First-principles data

Task: estimate the DFT (r2SCAN) result for Hg2SeS (P3121).
Answer: formation energy -0.25 eV per atom

Q: What does hybrid DFT (HSE06) give for SrZnFe(PO4)2 (P-1, #2) (remark: the magnetic order is undecided)?
A: The net spin moment is 0.00 μ_B/atom.

Task: estimate the DFT (r2SCAN) result for ZrAuAl (P63mc, #186).
Answer: calculated density 9.30 g/cm³, signed distance to the hull of all other phases (positive above) -33 meV/atom, cohesive energy of the solid 4.94 eV per atom and total density of states (TDOS) at EF 0.26 per eV per atom

Task: estimate the the study of adsorption in HSE06 (starting from r²SCAN's structures) result for the (100) surface plane of Bi2Fe4O9 (Pbam, #55).
Answer: hydrogen adsorption energy calculated with the HSE06 hybrid functional -0.83 eV